First-principles data

- δ′-dititanium nitride, +2.4% uniaxial strain parallel to [001]: HSE N(E) within ~0.2 eV of E$_F$ 0.274 states/eV per atom
- ZnPd$_6$Ta in P4/mmm, tetragonal, under 3 GPa: HSE N(E) within ~0.2 eV of E$_F$ 0.213 states/eV per atom
- VPt3 in P63/mmc: PBEsol+SOC N(E) within ~0.2 eV of E$_F$ 1.149 states/eV per atom, maximum site-projected spin moment 0.216 μ_B, largest single-atom μ$_{orb}$ (magnitude) 0.010 μ_B [lab value: VPt3 (phase not stated): ordered moment = 1 μB (for V, 1.7 K, atomically ordered)]
- Ta2Ag3 in I4/mmm: HSE N(E) within ~0.2 eV of E$_F$ 0.491 states/eV per atom
- elemental gallium in Pa-3, cubic: GGA-PBEsol (remark: doubtful) N(E) within ~0.2 eV of E$_F$ 0.370 states/eV per atom
- Co$_6$WTa in Pmm2, orthorhombic, ε$_{biax}$ = -1% in the (001) plane: r²SCAN N(E) within ~0.2 eV of E$_F$ 0.706 states/eV per atom, spin polarization near E$_F$ -30.69 %, maximum site-projected spin moment 1.030 μ_B
- SnBa$_2$Sb$_2$ in Immm, orthorhombic, keeping the Ba$_2$SnBi$_2$ lattice: GGA-PBEsol N(E) within ~0.2 eV of E$_F$ 0.469 states/eV per atom
- Ru$_2$Ge in P6$_3$/mmc, hexagonal: LAK N(E) within ~0.2 eV of E$_F$ 0.773 states/eV per atom, spin polarization near E$_F$ -41.55 %, maximum site-projected spin moment 1.410 μ_B
- SnNi$_2$Sb in P-6m2, hexagonal, ε$_{biax}$ = +1.5% in the (11-20) plane: LDA N(E) within ~0.2 eV of E$_F$ 0.523 states/eV per atom, mean Fermi velocity ⟨v$_F$⟩ 6.169 10⁵ m/s
- kotulskite (PdTe) in P63/mmc: r²SCAN N(E) within ~0.2 eV of E$_F$ 0.473 states/eV per atom, mean Fermi velocity ⟨v$_F$⟩ 5.960 10⁵ m/s
- Si$_3$NbC$_2$N$_2$ in R3m, rhombohedral: AM05 N(E) within ~0.2 eV of E$_F$ 0.236 states/eV per atom
- γ-molybdenum monocarbide in P-6m2, hexagonal, under +1.8% shear between [0001] and [11-20]: HISS N(E) within ~0.2 eV of E$_F$ 0.139 states/eV per atom, elastic strain energy 3.246 meV/atom, shear stress τ 5.755 GPa
- In$_3$PAs$_2$ in Immm, orthorhombic: WC N(E) within ~0.2 eV of E$_F$ 0.558 states/eV per atom
- PdTl$_2$Se$_2$ in Immm, orthorhombic, keeping the K$_2$PdSe$_2$ lattice: r²SCAN N(E) within ~0.2 eV of E$_F$ 0.096 states/eV per atom
- Hf5Bi4 in I4/m, +1.6% biaxial strain in the (001) plane: r²SCAN N(E) within ~0.2 eV of E$_F$ 0.843 states/eV per atom, avg. in-plane stress (+ = tension) 1.519 GPa
- SnPd$_3$ in P6$_3$/mmc, hexagonal: LDA (VWN) N(E) within ~0.2 eV of E$_F$ 0.351 states/eV per atom
- Sn$_2$InCo$_4$Sb in I4/mmm, tetragonal: r²SCAN N(E) within ~0.2 eV of E$_F$ 0.670 states/eV per atom
- Zn$_4$Ag$_3$CuLi in Imm2, orthorhombic, +1.5% biaxial strain parallel to (010), zero out-of-plane strain: HSE N(E) within ~0.2 eV of E$_F$ 0.232 states/eV per atom, elastic strain energy 3.846 meV/atom, avg. in-plane stress (+ = tension) 2.634 GPa
- GaSc$_6$Si in P-6m2, hexagonal: GGA-PBEsol N(E) within ~0.2 eV of E$_F$ 1.560 states/eV per atom
- GaPd$_5$Zr in P4/mmm, tetragonal, +1% uniaxial strain parallel to [001]: HSE N(E) within ~0.2 eV of E$_F$ 0.144 states/eV per atom, elastic strain energy 0.790 meV/atom, σ (uniaxial, tension positive) 1.451 GPa
- TmCuGe in P63mc, -2.4% uniaxial strain along [11-20]: HSE N(E) within ~0.2 eV of E$_F$ 0.195 states/eV per atom, spin polarization near E$_F$ 22.06 %, maximum site-projected spin moment 2.007 μ_B
- CoRuTiHf in P4mm, tetragonal: GGA-PBEsol N(E) within ~0.2 eV of E$_F$ 0.782 states/eV per atom, mean Fermi velocity ⟨v$_F$⟩ 2.981 10⁵ m/s
- Sn3CdS4 in Pm-3m, -1.6% biaxial strain in the (001) plane: GGA-PBEsol N(E) within ~0.2 eV of E$_F$ 0.161 states/eV per atom, elastic strain energy 6.972 meV/atom, avg. in-plane stress (+ = tension) -2.793 GPa
- ordered NaNbSe$_{0.5}$S$_{2.5}$ in Cm, monoclinic, keeping the Ag$_2$Nb$_2$SeS$_5$ lattice: r²SCAN N(E) within ~0.2 eV of E$_F$ 0.156 states/eV per atom